{"compound": "reaction cyclo[CH2CH2CH2CHCH]* → cyclo[CH2CH2CHCHCH]* + H* on Mo/N-terminated β-Mo2N(001)", "method": "harmonic transition-state theory on rev-vdW-DF2", "remark": "this method missed its lab check on barriers", "log₁₀ of the forward rate constant kf (s⁻¹) at 200 °C": 11.3, "log₁₀ of the forward rate constant kf (s⁻¹) at 300 °C": 11.5, "log₁₀ of the forward rate constant kf (s⁻¹) at 400 °C": 11.7, "log10 kb (s⁻¹ per site, unit coverages) at 300 °C": 6.1, "log10 γ at 300 °C, γ = reaction probability per gas-surface collision": 0.0}